r2SCAN+rVV10 shifted to the HSE06 gap run on Ba6Te5S (C2/m, no. 12) finished: calculated absorption onset energy minus bandgap = 0.36 eV, energy at which direct absorption first reaches 10 per micrometre = 2.92 eV, 589 nm absorption coefficient due to k-conserving transitions = 0.00 per μm, ideal solar cell efficiency η (thickness L = 0.5 μm, direct absorption) = 7.6 %
r2SCAN meta-GGA run on LaTi4N6 (Cmcm, no. 63) finished: La 5d partial density of states at the Fermi level per eV per La atom = 0.083, La 4f partial density of states at the Fermi level per eV per La atom = 0.065, Ti 3d partial density of states at the Fermi level per eV per Ti atom = 0.45, N 2p partial density of states at the Fermi level per eV per N atom = 0.060
r2SCAN shifted to the HSE06 gap run on ZrGe2O6 (P-31m, no. 162) finished: energy at which direct absorption first reaches 1 per micrometre = 5.50 eV, calculated absorption onset energy minus bandgap = 0.17 eV, energy at which direct absorption first reaches 10 per micrometre = 6.00 eV, 589 nm absorption coefficient due to k-conserving transitions = 0.00 per μm, ideal solar cell efficiency η (thickness L = 0.5 μm, direct absorption) = 0.0 %
r2SCAN meta-GGA run on ScGa2Al3 (C2/c, no. 15) finished: Bader partial charge averaged over Sc sites = 1.36 e, Bader partial charge averaged over Ga sites = -1.07 e, Bader partial charge averaged over Al sites = 0.26 e
r2SCAN meta-GGA run on IrPt2Ga8 (C2/m, no. 12) finished: Bader partial charge averaged over Ir sites = -1.11 e, Bader partial charge averaged over Pt sites = -1.16 e, Bader partial charge averaged over Ga sites = 0.43 e
r2SCAN meta-GGA run on Zr5Ru6In (Immm, no. 71) finished: ε2^inter(3 eV) = 23, ε2^inter(5 eV) = 15
r2SCAN meta-GGA run on Sr2GaSn (Amm2) finished: unscreened Drude plasma frequency ħω_p = 2.17 eV, minimum unscreened ħω_p over polarizations = 0.96 eV, lowest plasmon excitation energy = 11.12 eV, interband absorption edge = 0.38 eV, solar energy absorption of an opaque layer = 56 %, T_lum (film thickness 10 nm) = 28 %
r2SCAN+rVV10 run on Ce4RuAt5 (C2/m, no. 12) finished: principal EFG component Vzz at the Ru site = 14.2 ×10²¹ V/m², EFG asymmetry (Ru) = 0.31, Ru quadrupolar coupling magnitude = 158 MHz, highest nuclear quadrupole resonance frequency of ruthenium = 46.6 MHz
HSE06 hybrid DFT run on PrNiO3 (Pnma, no. 62) (remark: 4f levels left out) finished: calculated band gap in one spin channel = 3.86 eV
r2SCAN+U shifted to the HSE06 gap run on MnV(PO4)2(OH)2 (P-1, no. 2) finished: refractive index in the long-wavelength limit = 2.01, electronic dielectric constant = 4.06, refractive index at 589 nm = 2.11, long-wavelength Δn = 0.125, birefringence value (Δn) at λ = 589 nm = 0.162, Abbe no. = 12
r2SCAN+U run on CaAgMnCl6 (P-31c) finished: Ag 4d partial density of states at the Fermi level per eV per Ag atom = 0.39, Ca 3d partial density of states at the Fermi level per eV per Ca atom = 0.015, Mn 3d partial density of states at the Fermi level per eV per Mn atom = 0.38, Cl 3p partial density of states at the Fermi level per eV per Cl atom = 0.20
r2SCAN+U shifted to the HSE06 gap run on SrCrVO5 (C2/c, no. 15) finished: refractive index in the long-wavelength limit = 2.12, electronic dielectric constant = 4.48, refractive index at 589 nm = 2.22, long-wavelength Δn = 0.128, birefringence value (Δn) at λ = 589 nm = 0.154, energy at which direct absorption first reaches 1 per micrometre = 2.58 eV
r2SCAN meta-GGA run on YPd3 (I4/mmm, no. 139) finished: wavelength of the dip in R(λ) = 700 nm, minimum reflectance of the dip = 47 %
r2SCAN meta-GGA run on Cs3ZrF7 (Cm, no. 8) finished: E(VB) − E(VB−1) = 0.39 eV
r2SCAN meta-GGA run on Sc2CoRh (P4/mmm, no. 123) finished: net spin moment = 0.00 μB per atom
r2SCAN meta-GGA run on LiF3 (R-3m, no. 166) finished: electron density-of-states effective mass = 3.4 m_e, CB effective density of states at 300 K = 1.5e+20 cm⁻³, hole effective mass mh* = 4.6 m_e, valence band DOS mass = 20 m_e, effective DOS Nv (T = 300 K) = 2.3e+21 cm⁻³, E(VB) − E(VB−1) = 0.00 eV